Computed values

Formula  System  Method  Remark  Smallest-magnitude principal value of the ¹⁹⁷Au hyperfine tensor [MHz]  A(¹⁹⁷Au) principal value (second largest in magnitude) [MHz]  Principal component of the ¹⁹⁷Au HFC tensor with the largest absolute value [MHz]  Core-polarization part of the isotropic ¹⁹⁷Au hyperfine coupling [MHz]
silicon (Si)  Au–C defect pair (Au$_\text{Si}$–C$_\text{Si}$), charge 0, spin 1/2, about Cs symmetry, nucleus: Au with 1 C at 2.23 Å and 3 Si at 2.47 to 2.52 Å, part of the defect, 2.52 Å from the atom with the most spin  HSE06  transition-metal guests' couplings missed their lab check; the orbital term is left out, and may be large  -6.59  -55.1  -57.9  -7.64